Computed values

We ran LDA on monoclinic (P21/c) HfO2 in which Zr takes 25% of the metal sites by successively filling neighbouring metal planes normal to the a axis of the polar structure (Hf24Zr8O64 periodic cell, no epitaxial constraint, relaxed lattice) (remark: not checked against measurements) and found that its energy relative to the polar o-phase (Pca2_1) is -46.8 meV per formula unit.

We ran LAK on r2SCAN geometries on a Zn atom (bonded to 4 O at 1.92 to 2.14 Å) in amorphous indium gallium zinc oxide with an atomic ratio of In:Ga:Zn = 2:1:1 (pristine, quenched model 4) (remark: such values missed their lab check; a learned potential made the glass) and found that its electric quadrupole interaction constant C_Q(⁶⁷Zn) is 21.6 MHz.

We ran r2SCAN + T-matrix and Boltzmann transport on Ni on Al's site in alpha-Al2O3 (R-3c) (charge +1, no free-carrier scattering, 1e20 defects/cm³, averaged over directions) (remark: this method missed its lab check on dopants that give free carriers; the defect's scattering is probably a little low) and found that its lattice thermal conductivity at room temperature with a boundary scattering length of 20 nm is 12.3 W/(m K), its lattice thermal conductivity at room temperature with a boundary scattering length of 100 nm is 20.4 W/(m K) and its lattice thermal conductivity at room temperature with a boundary scattering length of 1000 nm is 30.2 W/(m K).

We ran HSE06 on a H interstitial defect complexed with a H interstitial defect in ordered Hf0.5Zr0.5O2 (Pc) (polar orthorhombic phase, Hf and Zr in alternate (001) planes, charge -1, spin 1/2, about C1 symmetry, nucleus: H with 1 H at 0.82 Å, 2 Zr at 2.10 to 2.53 Å and 1 Hf at 2.31 Å, part of the defect, 2.1 Å from the atom with the most spin) (remark: this charge is never the stable one) and found that its ¹H isotropic hyperfine coupling constant is 154 MHz, its ¹H dipolar hyperfine coupling T (A∥ = a_iso + 2T) is 9.95 MHz, its net spin within the atom's Voronoi cell is 0.165 electrons, its s-orbital spin population in the atom's PAW sphere is 0.039 electrons and its atomic p spin population ρp (PAW sphere) is 0.005 electrons.

When the reaction Ru(EtCp)(dmpd) → Ru(EtCp)* + dmpd* (Ru(EtCp)(dmpd) = (2,4-dimethylpentadienyl)(ethylcyclopentadienyl)ruthenium) at a full inhibitor layer of acetic acid (bound by AcOH → C2H3O2* + ½ H2; 5.6 per nm²) on clean TiN(100) (lateral cell area 1.78 nm², under 10 Pa of gas) is calculated with transition-state theory on rev-vdW-DF2//r2SCAN+rVV10 (remark: not checked against measurements; from a constrained structure, not a true saddle; its electronic state is in doubt; with estimated vibrations), the base-10 logarithm of the unimolecular rate constant from the adsorbed state in s⁻¹ at 250 °C is -58.0.

When the reaction Ni(Cp)* → Ni* + (Cp)* on Al/Ni-terminated NiAl(110) precovered with 12.8 Al per nm² (lateral cell area: 0.94 nm²) is calculated with harmonic transition-state theory on rev-vdW-DF2 (remark: this method missed its lab check on clean surfaces' barriers; the surface itself rearranges; the barrier may be too high, as the path starts above the reactants' lowest state; the saddle is mainly another motion than the bond's breaking), the log10 of the reverse reaction rate per site in s⁻¹ at unit coverages and 300 °C is 2.7.

When an O atom (bonded to 2 In, 1 Ga and 1 Zn at 1.93 to 2.33 Å) in low-density a-InGaZnO4 (ρ = 5.24 g/cm³) (pristine, quenched model 7) is calculated with LAK on r2SCAN geometries (remark: such values missed their lab check; a learned potential made the glass; the sign means little, as η is near 1), the C_Q(¹⁷O) is -2.17 MHz.

When interstitial Fe diffusion in m-HfO2 (path: the lowest for long-range travel within one plane, charge 0) is calculated with r2SCAN (remark: the supercell may bias an open shell's anisotropy; not checked against measurements), the dE_m/dε for in-plane biaxial strain, (001) plane (ε > 0 in tension) is -157 meV/% and the strain coefficient of the migration energy under uniaxial tension along [100] is -20 meV/%.